Simulation summary

We ran PBE+D3(BJ) on a nanosheet of ZrTiSe₄ in No. 10 (layer count 2) and found that its work function is 5.34 eV.